Compound, Case, Method, Remark, Reaction energy (each species adsorbed separately) [eV]
reaction Ru(C6H6)(tmm)* + O* → Ru(cyclo[CCHCHCHCHCH])(tmm)* + OH* on Ru(0001), tmm: trimethylenemethane, RPBE//rev-vdW-DF2, this method puts whole depositions too far uphill, -1.28